## Ge_Si close to the SiO2–Si3N4 interface, d = 0.9 Å from interface 2 into a-SiO2, first shell 1 N / 3 O
hybrid DFT (HSE06) results
remark: one site in one model; a metastable level; this method missed its lab check; includes rebonding
vertical defect level above the valence band edge of amorphous Si3N4, charge state -1 to -2: 4.51 eV
E_rel (q: -1 → -2, after the vertical transition): 1.42 eV
vertical defect level above the valence band edge of amorphous Si3N4, charge state -2 to -1: 1.06 eV
E_rel (q: -2 → -1, after the vertical transition): 2.03 eV
configuration coordinate displacement ΔQ for the -1/-2 transition: 5.6 amu^½ Å